- Ir2CoNiAl4 in P4/mmm, Fe(Ni), substitution level 1/4: PBEsol+DMFT maximum dynamically screened moment of a d shell in the paramagnetic state 0.466 μB, largest instantaneous d-shell magnetic moment 1.632 μB
- Ba2LaHfO6 in C2/m: r2SCAN length of lattice vector a 10.65 Å, lattice parameter b 6.148 Å, unit-cell parameter c 6.223 Å
- ZrO2(110) in Pca2_1, t_film = 10.9 Å: HSE06 conduction band minimum below the vacuum level 1.42 eV [experiment: ZrO2 (phase not stated): electron affinity = 2.07 eV]
- CsSnSb in P3m1, Te substituting for Sb, 1 in 9: HSE06 (remark: doubtful: it includes the strain energy of another functional's geometry) energy of substitution 0.13 eV
- CuFeBr3I in P1, Se(Br) (site 2 of 3), substitution level 1/12: r2SCAN+rVV10 (remark: doubtful) computed maximum bandgap in the neighbourhood of the Fermi energy 0.236 eV, computed energy of the lowest unoccupied state relative to the highest occupied state 0.172 eV
- Sr2BiI, (11-20) thin film, thickness ≈ 10 Å, indices referred to the ordered cell, As substituted for the outermost Bi: BLYP computed band-gap energy 1.26 eV
- 1T-PtTe2, Sb(Te), substitution level 1/18: HSE06 D(E) averaged from about 0.4 eV below to about 0.4 eV above EF 0.263 states/eV per atom
- Li2BaSrSb2(11-20) in P-3m1, t_film = 7.2 Å: LDA conduction band minimum below the vacuum level 3.06 eV
- TaCu2Al(110) in P4/mmm, t_film = 6.1 Å: PBEsol (remark: doubtful) D(E) averaged from about 0.2 eV below to about 0.2 eV above EF 0.647 states/eV per atom
- ScIn3GaN5 in R3m, neutral In vacancy (site 2 of 3), 30-atom cell: r2SCAN average outward relaxation of the first-neighbor shell around the defect 0.148 Å, greatest distance moved by any host atom 0.216 Å
- CaLa2Si2 in P4/mbm, neutral V(Si), periodic cell with 30 atoms: HSE06 D(E) averaged from about 0.4 eV below to about 0.4 eV above EF 0.362 states/eV per atom
- Mn2AsSb(11-20) in P-6m2, t_film = 3.7 Å: HISS D(E) averaged from about 0.2 eV below to about 0.2 eV above EF 0.285 states/eV per atom, largest single-site spin moment (m_max) 4.351 μB
- PdTl2Br4Cl2 in I4/mmm: PBEsol formation enthalpy -0.70 eV per atom
- NaLa2TlTe4 in P2/m, neutral V(Tl), 32-atom cell, chemical potentials of the pure elements: HSE06 (remark: doubtful: it includes the strain energy of another functional's geometry) defect formation enthalpy ΔHf 1.72 eV
- PbZnS2 in P3m1: r2SCAN+rVV10 computed maximum bandgap in the neighbourhood of the Fermi energy 0.452 eV, computed energy of the lowest unoccupied state relative to the highest occupied state 0.452 eV
- Sc2Zn(100) in I4/mmm, t_film = 6.5 Å: PET-OMat-S (machine-learned potential) surface energy σ 1.19 J m⁻²